Q: What does r2SCAN on HSE06 geometries give for the N-N pair (N_O–N_O) in low quartz (SiO2) (charge -1, spin 1/2, about C1 symmetry, nucleus: O with 2 Si at 1.60 to 1.64 Å, 5.05 Å from the atom with the most spin) (remark: HSE06, which gave the structure, may spread the hole too far; in a test radical the isotropic part was over 25% off the all-electron value)?
A: The isotropic part of the ¹⁷O hyperfine tensor is -5.89 MHz and the anisotropic ¹⁷O hyperfine coupling constant b (A∥ = a + 2b) is -1.18 MHz.

Q: What does r2SCAN+rVV10 give for a neutral Sn atom on Si's site in Si(001)-(2×1):H (2.36 nm² cell)?
A: The mean length of the Sn atom's bonds to the host (in the sixth atomic layer) is 2.53 Å and the mean length of the Sn atom's bonds to the host (in the ninth atomic layer) is 2.53 Å.

Task: estimate the harmonic transition-state theory on RPBE//rev-vdW-DF2 result for surface decomposition of Ru(CH2CHCHCH2)* to Ru* + CH2CHCHCH2* over Ru(0001).
Answer: log10 of the forward rate constant in s⁻¹ at 200 °C 5.2, log10 of the forward rate constant in s⁻¹ at 300 °C 6.5, log10 of the forward rate constant in s⁻¹ at 400 °C 7.5 and base-10 logarithm of the per-site reverse rate constant in s⁻¹ at 300 °C and unit coverages 7.4

Task: estimate the PBEsol ΔSCF on r2SCAN geometries result for Si on the Hf site (Si_Hf) in zircon-type HfSiO4 (charge -2, atom: Si with 4 O at 1.89 to 2.44 Å, part of the defect) (remark: such values missed their lab check; the frozen core may make Si's shifts 10 to 20% too large).
Answer: Si 2p BE shift vs. pristine crystal -1.42 eV

Q: What does CCSD(T)//ωB97X-D3(BJ) give for the gas-phase dissociative ionization e⁻ + Cu(OMe) → Cu + OCH3⁺ (rearranged) + 2 e⁻ (remark: not checked against measurements)?
A: The thermochemical onset at 0 K is 9.80 eV.

Task: estimate the LDA result for Sr-doped ferroelectric ZrO2 (Pca21, 6.25% cation substitution, 3.12% of O sites vacant for charge compensation) with dopants filling adjacent (001) cation planes one after another (stress-free, Zr30Sr2O62 cell, single domain, axis 1 the long one and 3 along the polarization as counted from fluorite) (remark: not checked against measurements; functionals disagree widely).
Answer: d33 piezoelectric coefficient -2.2 pm/V and thin-film piezoelectric coefficient d33,f along c, substrate-clamped -3.37 pm/V

Task: estimate the r2SCAN ΔSCF result for Re on Al's site in wurtzite AlN in P63mc (charge 0, atom: Al with 4 N at 1.89 to 1.95 Å, 4.5 Å from the defect) (remark: such values missed their lab check, which had only other elements).
Answer: Al 2p BE shift vs. pristine crystal 0.27 eV, Al 2p initial-state CLS vs. defect-free bulk 0.33 eV and final-state relaxation contribution to the Al 2p BE shift from the perfect-lattice value -0.06 eV

Task: estimate the optB88-vdW//r2SCAN+rVV10 result for the reaction [C4H12NSi]* + Ru(tmm)(CO)3 → [C4H12NSi]Ru(tmm)(CO)2* + CO (Ru(tmm)(CO)3 = tricarbonyl(trimethylenemethane)ruthenium) at a full inhibitor layer of bis(dimethylamino)dimethylsilane (bound by SiMe2(NMe2)2 + H* → SiC4H12N* + C2H7N; 1.4 per nm²), less one molecule per cell, on Cu native-oxide surrogate, Cu2O(100) with 5.6 bridging OH per square nanometer (1.43 nm² cell) (remark: not checked against measurements; an unconfirmed saddle).
Answer: ETS relative to the separated reactants 1.35 eV and surface reaction barrier starting from the adsorbed state 2.17 eV

Task: estimate the ωB97M-V//ωB97X-D3(BJ) result for the gas-phase dissociative electron attachment e⁻ + Sn(NHMe)(NEtMe) → Sn(NHMe) + NEtMe⁻ (remark: not checked against measurements).
Answer: thermochemical onset at 0 K 2.03 eV

Q: What does r2SCAN give for an O atom (bonded to 3 In and 1 Zn; 2.86 Å from the defect) at an O vacancy holding one H (charge +1; as H on metal; the missing O was bonded to 1 In, 1 Ga and 2 Zn; nearest metals Ga at 1.9 Å, In at 2.3 Å, Zn at 2.6 Å, Zn at 3.1 Å and In at 3.6 Å) in InGaZnO4 in the amorphous phase (remark: such values missed their lab check; a learned potential made the glass; includes a lasting rearrangement of the glass; the sign means little, as η is near 1)?
A: The ¹⁷O quadrupole coupling constant (C_Q) is 1.55 MHz and the quadrupolar asymmetry parameter ηQ is 0.95.

Q: What does r2SCAN give for the interfacial F interstitial in the coincidence cell of tetragonal WSi2(110) on Ta-terminated WC-type TaN(0001) (one solute atom per 0.71 nm², matched at 4:9 surface cells, rotated by 0.2°, TaN strained by 3.1% and 2.3%) (remark: not checked against measurements; an idealized interface, with no sites tried inside the TaN; the host has moments that may be an artifact; the conductor would break within itself first)?
A: The free-surface segregation energy (interstitial, bulk WSi2 reference, solute on the WSi2 fracture face, negative = binding) is -7.09 eV.

Q: What does r2SCAN+rVV10 with PBEsol's Born charges and ε∞ give for SrTiO3 (perovskite, 4 f.u. cell, 1 Ba in place of Sr) ((110) film at +2% biaxial strain, space group Pm, pseudocubic axes a ≤ b, single domain at 0 K and fixed strain) (remark: this method missed its lab check; for one orientation of the dopants; the cell is polar, so this may be a frozen ferroelectric's response; omits the quantum motion that keeps real SrTiO3 non-polar)?
A: The ⟨εs⟩ is 83.5, the total (electronic + ionic) out-of-plane dielectric constant is 95.9, the static k-value in the a direction is 97.7, the total (electronic + ionic) dielectric constant along b is 97.7 and the static k value in the c direction is 55.2.